compound & system & functional & remark & result \\
\hline
SiH$_{3}$SiH$_{2}$SiH$_{2}$ on the Ni-terminated (100) surface of δ-Ni$_{2}$Si (axes b < a < c) bearing 2.9 PF$_{3}$ species per nm² & supercell area of 1.05 nm² & rev-vdW-DF2 & the layer rearranges into a higher form than its reference, and a lower one may exist; an adsorbate has partly split & net atoms-in-molecules (AIM) charge of the adsorbate 0.45 e; work function shift upon adsorption -0.25 eV; highest unscaled harmonic adsorbate frequency ω$_{max}$ 2213 cm⁻¹ \\
Co(iPr-dad)2 adsorbed on Co/Si-terminated CoSi(100) precovered with 15.4 Si per nm² & 1.56 nm² cell, iPr-dad: 1,4-diisopropyl-1,4-diazabutadiene & rev-vdW-DF2 & the surface itself rearranges; an adsorbed state may be short-lived; the layer is metastable & net atoms-in-molecules (AIM) charge of the adsorbate 0.13 e; work function shift upon adsorption -0.90 eV; highest unscaled harmonic adsorbate frequency ω$_{max}$ 3099 cm⁻¹ \\
adsorbed cyclo[CCH$_{2}$CHCHCHCH$_{2}$CH$_{2}$CH] on θ-phase CuAl$_{2}$(101) with Al/Cu termination & - & rev-vdW-DF2 & - & net atoms-in-molecules (AIM) charge of the adsorbate -1.38 e; ΔΦ (after minus before adsorption) at one adsorbate per 1.41 nm² -0.49 eV; highest unscaled harmonic adsorbate frequency ω$_{max}$ 3020 cm⁻¹ \\
atomic H adsorbate on the Si termination of TaSi$_{2}$(10-12) after preadsorption of N to an areal density of 7.9 atoms/nm² & supercell area of 1.53 nm² & rev-vdW-DF2 & the surface itself rearranges; the search may have missed a lower arrangement of the layer; may include a further rebuilding of the surface & net atoms-in-molecules (AIM) charge of the adsorbate -0.65 e; work function shift upon adsorption -0.08 eV; highest unscaled harmonic adsorbate frequency ω$_{max}$ 2137 cm⁻¹ \\
MoH2Cp2 adsorbed on Si-terminated tetragonal MoSi2(112) precovered with 19.4 Mo per nm² & supercell area of 1.65 nm² & rev-vdW-DF2 & an adsorbate's ring lies on the surface, and has nearly left its metal; an adsorbed state may be short-lived & net atoms-in-molecules (AIM) charge of the adsorbate -1.20 e; work function shift upon adsorption -0.75 eV; highest unscaled harmonic adsorbate frequency ω$_{max}$ 3150 cm⁻¹ \\
CH$_{3}$CNHCH$_{2}$(ads) on CoSi$_{2}$(110) with Co/Si termination & - & rev-vdW-DF2 & - & net atoms-in-molecules (AIM) charge of the adsorbate -1.22 e; ΔΦ (after minus before adsorption) at one adsorbate per 1.21 nm² -0.89 eV; highest unscaled harmonic adsorbate frequency ω$_{max}$ 3344 cm⁻¹ \\
Ru(CH$_{2}$CHCHCH$_{2}$)(ads) on O-precovered Ru(10-15) with an O areal density of 8.9 × 10^14 cm⁻² & supercell area of 1.35 nm² & rev-vdW-DF2 & the layer rearranges into a higher form than its reference, and a lower one may exist; the search may have missed a lower arrangement of the layer & net atoms-in-molecules (AIM) charge of the adsorbate 0.33 e; work function shift upon adsorption -0.57 eV; highest unscaled harmonic adsorbate frequency ω$_{max}$ 3124 cm⁻¹ \\
ClF$_{3}$(ads) on freestanding ML-WS$_{2}$ & adsorbed as the whole molecule, 0.72 per square nanometre & r2SCAN+rVV10 & - & net QTAIM charge of the adsorbate -0.15 e; adsorption-induced vacuum level shift 0.41 eV \\
AlH(CH$_{3}$)$_{2}$ adsorbed on the CH$_{3}$-precovered (8.6 nm⁻²), Al/Sc-terminated Al$_{3}$Sc(111) surface & supercell area of 1.16 nm² & rev-vdW-DF2 & - & net atoms-in-molecules (AIM) charge of the adsorbate -0.01 e; work function shift upon adsorption 0.35 eV; highest unscaled harmonic adsorbate frequency ω$_{max}$ 2994 cm⁻¹ \\
H$_{2}$ adsorbed on Cl-precovered (11.4 nm⁻²) Al-terminated Al$_{3}$Ti(110) & supercell area of 1.4 nm² & rev-vdW-DF2 & the surface itself rearranges; an adsorbed state may be short-lived; the layer has a lower arrangement that the search missed; may include a further rebuilding of the surface & net atoms-in-molecules (AIM) charge of the adsorbate 0.00 e; work function shift upon adsorption 0.01 eV; highest unscaled harmonic adsorbate frequency ω$_{max}$ 4283 cm⁻¹ \\
Al(CH$_{3}$)$_{2}$ adsorbed on Ta-precovered (17.9 nm⁻²) Al-terminated Al$_{3}$Ta(110) & supercell area of 1.4 nm² & rev-vdW-DF2 & - & net atoms-in-molecules (AIM) charge of the adsorbate -0.49 e; work function shift upon adsorption -0.38 eV; highest unscaled harmonic adsorbate frequency ω$_{max}$ 2928 cm⁻¹ \\
GeH$_{4}$ on fluorinated bixbyite In$_{2}$O$_{3}$(111) (3.4 bridging F/nm²) & adsorbed as the whole molecule, 0.56 per square nanometre & r2SCAN+rVV10 & at best metastable, as a reacted form is lower in r2SCAN+rVV10 & net QTAIM charge of the adsorbate 0.06 e; adsorption-induced vacuum level shift -0.31 eV \\
HNMe2 adsorbed on AlN(10-10), with one NH2 on each top Al and one H on each top N & coverage 1.08 per nm², intact & r2SCAN+rVV10 & - & net QTAIM charge of the adsorbate -0.02 e; adsorption-induced vacuum level shift -0.03 eV \\
CH$_{3}$OH(ad) on a Mo(110) slab preloaded with 2.3 C5H4Et groups per nm² & supercell area of 1.75 nm² & rev-vdW-DF2 & - & net atoms-in-molecules (AIM) charge of the adsorbate -0.07 e; work function shift upon adsorption 0.03 eV; highest unscaled harmonic adsorbate frequency ω$_{max}$ 3308 cm⁻¹ \\
Al(CH$_{3}$)$_{2}$* on Al/Rh-terminated RhAl(110) precovered with 8.9 C*/nm² & supercell area of 1.01 nm² & rev-vdW-DF2 & the surface itself rearranges; the layer rearranges into a lower form than its reference; the layer has a lower arrangement that the search missed; may include a further rebuilding of the surface; the layer is metastable & net atoms-in-molecules (AIM) charge of the adsorbate 0.69 e; work function shift upon adsorption -0.31 eV; highest unscaled harmonic adsorbate frequency ω$_{max}$ 3029 cm⁻¹ \\
cyclo[CH2CH2CH2CHCH2CH2CHCH] adsorbed on Al/Cu-terminated η2-CuAl(001) (axes b < c < a) & - & rev-vdW-DF2 & - & net atoms-in-molecules (AIM) charge of the adsorbate -1.91 e; ΔΦ (after minus before adsorption) at one adsorbate per 1.23 nm² 0.05 eV; highest unscaled harmonic adsorbate frequency ω$_{max}$ 2932 cm⁻¹ \\